Simulation summary

Within DFT-PBEsol, a neutral Ca-on-Ag antisite (9-fold site) in Ca5Ag3 (Fmmm) (32-atom cell, Ag-rich) is found to have an energy of formation of 2.44 eV. Within DFT-r2SCAN, a neutral Se vacancy defect (site 8 of 8) in a sheet of ordered Hf0.8Zr0.2Se1.6Te0.4 (30-atom cell, from the pure elements) (remark: doubtful: it includes the strain energy of another functional's geometry) is found to have an energy of formation of 3.72 eV.